DFT results

- MgCd₃Hg₂Se₆ (P3m1, trigonal): AM05 E_f -0.56 eV per atom
- RbFeTe2 (C2/c): MACE-MPA-0 (machine-learned potential) E_f -0.42 eV per atom
- TiW₆Ga (Amm2, orthorhombic): rMS-RPBEl (remark: doubtful: it includes the strain energy of another functional's geometry) E_f 0.02 eV per atom
- TiTaNbAl (F-43m): SOGGA E_f -0.14 eV per atom
- HfZrP₂S₂ (Imm2, orthorhombic): HSE E_f -1.44 eV per atom
- Ru₂RhAl₃ (Cmmm, orthorhombic): OFR2 E_f -0.81 eV per atom
- CsAgCl₂ (P4/nmm, tetragonal): MACE-MPA-0+D3(BJ) (machine-learned potential) E_f -1.39 eV per atom
- TaPt (Cmcm, orthorhombic): SCAN (remark: doubtful: it includes the strain energy of another functional's geometry) E_f -0.74 eV per atom
- Ag2ZnSnS4 (I-42m): GGA-PBEsol E_f -0.39 eV per atom
- Au3TaS4 (P-43m): r²SCAN E_f -0.40 eV per atom
- SrNiGe (P4/nmm, tetragonal): rSCAN (remark: doubtful: it includes the strain energy of another functional's geometry) E_f -0.48 eV per atom
- AgCuIn₄ (P4/mmm, tetragonal): r²SCAN E_f -0.06 eV per atom